DFT results

| Formula | Symmetry | Theory | Result |
|---|---|---|---|
| ScTi2VO6 | No. 146 | PBEsol | density of states N(E) averaged over approximately E_F ± 0.2 eV 0.451 states/eV per atom; near-E_F spin polarization -49.04 %; highest spin moment of any atom 1.874 μB |
| Zn2InSb2 | No. 164 | WC | density of states N(E) averaged over approximately E_F ± 0.2 eV 0.332 states/eV per atom |